DFT results

MgHfNi2P2 [Pmn21]; r²SCAN; cell volume per atom: 13.6 Å3/atom
AuClTe [P2$_1$/m, monoclinic]; HSE06; calculated band gap: 1.67 eV
CoMn$_3$O$_8$Tl [R$\bar{3}$m, rhombohedral]; r2SCAN+rVV10; formation energy from the elements: -1.78 eV/atom
Ba$_2$Cs$_2$O$_9$U$_2$ [P$\bar{3}$m1, trigonal]; PBEsol, harmonic; lowest zone-centre optic phonon wavenumber calculated with PBEsol (negative when imaginary): -72 1/cm; ω$_{max}$(Γ) (PBEsol, no NAC): 751 1/cm; min ω$_{ph}$(q) over cell-doubling q (PBEsol, < 0 if imaginary): -75 1/cm; most negative phonon frequency (PBEsol, 0 if no imaginary modes): -75 1/cm; highest phonon frequency calculated with PBEsol: 762 1/cm
LaCoAlCmO$_6$ [P2$_1$, monoclinic]; r2SCAN+U; calculated direct band gap: 2.33 eV
Li$_4$O$_8$Ti$_3$ [C2, monoclinic], element: Li; r2SCAN+U; average binding energy E$_b$ of Li in the voids of the host lattice: 1.75 eV/atom; mean lithium intercalation potential: 1.75 V; volume increase of the Li-filled structure relative to the unfilled host: -0.5 %; decomposition energy after filling with lithium (negative if stable): 2 meV per atom
AsKO$_2$ [Pbcm, orthorhombic]; HSE06; calculated band gap: 5.13 eV
CsTl2Br2Cl [I4/mmm]; r²SCAN; ρ$_{calc}$: 5.21 g cm⁻³; decomposition energy ΔE$_d$ (compound minus competing phases): 14 meV per atom; atomization energy per atom: 2.85 eV/atom
F$_3$Pb [R$\bar{3}$m, rhombohedral]; r2SCAN+rVV10; relative Pb(s) contribution to the VB-edge states: 30 %
SSeW [R3m, rhombohedral]; r2SCANh; formation energy from the elements: -0.76 eV/atom
Ba$_4$O$_8$ReTi [Cmmm, orthorhombic]; r²SCAN; maximum local magnetic moment: 1.28 μB; saturation magnetization: 0.00 T; min(E$_{non}$-FM) − E$_{FM}$: -91 meV per magnetic atom
Yb2VO4 [Pbca]; r2SCAN+U; formation energy from the elements: -3.21 eV/atom
AgF$_7$Ir [C2/m, monoclinic]; r²SCAN; ρ$_{calc}$: 4.55 g cm⁻³; decomposition energy ΔE$_d$ (compound minus competing phases): 48 meV per atom; atomization energy per atom: 3.31 eV/atom
O$_5$Rb$_2$Ti$_2$ [C2/c, monoclinic]; r2SCAN+U; cell volume per atom: 15.6 Å3/atom
BeH$_7$LaMg [P1, triclinic]; r²SCAN; cell volume per atom: 10.2 Å3/atom
ullmannite-type BiIrTe; r2SCAN+D4; formation energy from the elements: -0.30 eV/atom
AlCaH$_5$ [C2/c, monoclinic]; PBE; formation energy from the elements: -0.23 eV/atom
BiIMnSe$_2$ [C2/m, monoclinic]; r²SCAN; formation energy from the elements: -0.66 eV/atom
Eu3O4Br [Cmcm]; r2SCAN+rVV10; maximum local magnetic moment: 5.94 μB; saturation magnetization: 1.45 T; min(E$_{non}$-FM) − E$_{FM}$: 4 meV per magnetic atom
VTcCl6 [P-31c]; r2SCAN+U+rVV10; cell volume per atom: 22.7 Å3/atom
Au$_3$Ho [Pm$\bar{3}$m, cubic]; PBE; shear modulus G: 14 GPa; E-modulus: 40 GPa
B$_2$CeRh$_2$ [Fddd, orthorhombic]; r²SCAN; ρ$_{calc}$: 8.24 g cm⁻³; decomposition energy ΔE$_d$ (compound minus competing phases): 21 meV per atom; atomization energy per atom: 6.18 eV/atom; density of states at the Fermi level: 0.46 per eV per atom
AgAuI$_6$Rb$_2$ [C2/m, monoclinic]; r2SCAN+rVV10; formation energy from the elements: -0.78 eV/atom
F$_7$Mo$_2$Tl [Fm$\bar{3}$m, cubic]; HSE06; formation energy from the elements: -2.08 eV/atom
Th2Ru3Ir3B4 [Imm2]; r²SCAN; ρ$_{calc}$: 14.07 g cm⁻³; decomposition energy ΔE$_d$ (compound minus competing phases): 5 meV per atom; atomization energy per atom: 7.11 eV/atom; density of states at the Fermi level: 0.29 per eV per atom
CdF$_6$LiV [P$\bar{3}$1c, trigonal]; r2SCAN+U; cell volume per atom: 12.1 Å3/atom
Ca$_3$La$_2$N$_3$ [I4/mmm, tetragonal]; PBEsol, harmonic; lowest zone-centre optic phonon wavenumber calculated with PBEsol (negative when imaginary): 63 1/cm; ω$_{max}$(Γ) (PBEsol, no NAC): 509 1/cm; min ω$_{ph}$(q) over cell-doubling q (PBEsol, < 0 if imaginary): 25 1/cm; most negative phonon frequency (PBEsol, 0 if no imaginary modes): 0 1/cm; highest phonon frequency calculated with PBEsol: 514 1/cm; centroid of the PBEsol phonon density of states: 204 1/cm
MgS$_3$ [P$\bar{4}$2$_1$m, tetragonal]; r²SCAN; magnetization M: 0.00 μB/atom
Ag$_2$In$_2$STe$_3$ [C2, monoclinic]; HSE06; calculated band gap: 1.06 eV
AuNa$_2$Tl [Pnma, orthorhombic]; r²SCAN; formation energy from the elements: -0.26 eV/atom
Cs2PtHg [P-3m1]; HSE06; calculated band gap: 0.00 eV
CuGeLi [Pnma, orthorhombic]; r²SCAN; formation energy from the elements: -0.20 eV/atom